{"compound": "α-cristobalite SiO2(101) with 4.9 single silanols per nm²", "system": "etch step (*NH)SiF3 + HF(g) → *NH2 + SiF4(g) (HF breaking the last Si-N back bond), 1.63 nm² cell", "method": "HSE06-D3(BJ)//r2SCAN+rVV10", "remark": "r2SCAN+rVV10 missed its lab check on barriers; the reference surface relaxed to a lower form; the saddle covers only part of the step", "reaction barrier measured from the adsorbed initial state [eV]": 0.93, "barrier height relative to the separated reactants [eV]": 0.37, "activation energy E_a of the reverse reaction from an intermediate [eV]": 1.07}
{"compound": "β-Si3N4(0001) surface with 6.0 NH2 groups and 6.0 NH groups per nm²", "system": "etch step (*N)2(*NH)Si(CH3) + H2O(g) → (*N)2(*NH)Si(OH) + CH4(g) (H2O replacing CH3), cell area 1.50 nm²", "method": "HSE06-D3(BJ)//r2SCAN+rVV10", "remark": "r2SCAN+rVV10 missed its lab check on barriers; a lower path may exist; the saddle may be that of another motion", "reaction barrier measured from the adsorbed initial state [eV]": 3.22, "barrier height relative to the separated reactants [eV]": 2.72, "backward activation energy E_a,b (adsorbed products as reference) [eV]": 4.36}